When a-C:H (36% H) containing one added Al atom (charge +1, Fermi level at mid-gap, mean over cells' lowest sites) is calculated with PBEsol on r2SCAN geometries (remark: not checked against measurements; the glass is a bond-switching model; the glass settled further in some cells; charge or spin leaves the guest in some cells), the incorporation energy with respect to bulk Al is 1.79 eV and the E_sol vs. isolated Al atom is -2.02 eV.
We ran HSE06 on r2SCAN geometries on amorphous SiO2 with one OH group to six Si, containing one interstitial Na atom (charge +1, Fermi level at mid-gap, mean over cells' lowest sites) (remark: not checked against measurements; the glass is a bond-switching model) and found that its E_sol vs. isolated Na atom is -3.36 eV.
When interstitial N (N_i) in W (tungsten) in Im-3m (most stable site, N next to 6 W, N taken from NH3 with release of H2) is calculated with PBEsol on rescaled r2SCAN geometries (remark: the same calculation in r2SCAN missed its lab check on heats of solution), the dissolution energy neglecting zero-point vibrations is 2.38 eV and the ZPE-corrected solution energy (ZPE from r2SCAN) is 1.97 eV.
When one H2O molecule in glassy Sc2O3 (at one cell's lowest site, centred 2.03 Å from the nearest atom of the undisturbed glass, closest contact H to O 1.34 Å) is calculated with r2SCAN on r2SCAN+rVV10 geometries (remark: not checked against measurements; a learned potential made the glass; bonds of the glass change; for the intact gas, which may also react with the glass), the incorporation energy relative to the isolated gas species (negative if bound) is 0.18 eV.
We ran rev-vdW-DF2 on r2SCAN+rVV10 geometries on one CO molecule in borophosphosilicate glass (Si28B6P4O75, B:P:Si = 3:2:14) (at one cell's lowest site, centred 2.86 Å from the nearest atom of the undisturbed glass, closest contact C to O 2.87 Å) (remark: not checked against measurements; the glass is a bond-switching model) and found that its incorporation energy relative to the isolated gas species (negative if bound) is -0.22 eV.
We ran PBEsol on r2SCAN geometries on Ni replacing N (Ni_N) in titanium aluminum nitride TiAlN2 in I4_1/amd (an ordered alloy) (remark: not checked against measurements) and found that its dissolution energy of Ni with bulk Ni and N2 as reference states is 6.81 eV.
When one HCl molecule in methylated silica glass (SiCOH) with three Si atoms for every two methyl groups (simulation cell Si27C18O45H54) (at one cell's lowest site, centred 2.67 Å from the nearest atom of the undisturbed glass, closest contact H to O 1.80 Å) is calculated with r2SCAN on r2SCAN+rVV10 geometries (remark: not checked against measurements; the glass is a bond-switching model), the incorporation energy relative to the isolated gas species (negative if bound) is -0.17 eV.
We ran DFT (r2SCAN) on an additional calcium atom in the amorphous Al2O3 matrix (charge +2, Fermi level at mid-gap, mean over cells' lowest sites) (remark: not checked against measurements; a learned potential made the glass; the glass settled further in some cells) and found that its incorporation energy with respect to bulk Ca is -3.22 eV and its E_sol vs. isolated Ca atom is -5.33 eV.